With PBEsol, we obtain for GeMg4O5 [I4/mmm, No. 139] (at 10 GPa) an optical constant n at 589 nm of 2.089, an optical constant n at 193 nm of 2.235 and a k (193 nm) of 0.873.

With PBEsol, we obtain for Ba3SrNi2Sb2O12 [P-4m2, No. 115] (on the lattice of Ba3SrNi2Bi2O12) (remark: doubtful) an optical constant n at 589 nm of 1.192, a k (589 nm) of 1.385, an optical constant n at 193 nm of 2.323 and a k (193 nm) of 0.446.

With MS0, we obtain for Sr2InAg4Ga3 [P-4m2, No. 115] an optical constant n at 589 nm of 1.304, an optical constant n at 193 nm of 0.995 and a k (193 nm) of 1.607.

With PBEsol, we obtain for LuCuCoP2 [I-4m2, No. 119] (remark: doubtful) an optical constant n at 589 nm of 2.983.

With PBEsol, we obtain for MgWCo4Ga2 [P4/mmm, No. 123] (remark: doubtful: two programs disagree under PBEsol) an optical constant n at 589 nm of 3.553 and a k (589 nm) of 2.536.

Calculations on Pt3C [P6322] with r2SCAN (remark: doubtful: two programs disagree under PBEsol) yield an optical constant n at 589 nm of 2.985, a k (589 nm) of 2.716 and an optical constant n at 193 nm of 1.972.

Calculations on SnSe [I4/mmm, No. 139] with SCAN (remark: doubtful) yield an optical constant n at 589 nm of 4.581. When SnSe (Pnma) is measured, the refractive index is 3.595 (long-wavelength limit, n infinity).

Calculations on CaSn2Se3 [P-3m1, No. 164] with r2SCAN (remark: doubtful: two programs disagree under PBEsol) yield an optical constant n at 589 nm of 4.568.

Calculations on Pb6S2SeTe3 [C2/m, No. 12] (+1.5% biaxial strain in the (001) plane) with rMGGAC (remark: doubtful) yield an optical constant n at 589 nm of 5.256.

With r2SCAN, we obtain for NbCo2Si [Fm-3m, No. 225] (remark: doubtful: two programs disagree under PBEsol) an optical constant n at 589 nm of 5.122.

With r2SCAN, we obtain for Nb3MnFe2 [P4/mmm] (remark: doubtful: two programs disagree under PBEsol) an optical constant n at 589 nm of 3.926, a k (589 nm) of 3.693 and a k (193 nm) of 2.742.

With LAK, we obtain for Zr2WSi2 [P4/mbm, No. 127] (+2.4% biaxial strain in the (001) plane) (remark: doubtful) an optical constant n at 589 nm of 3.362.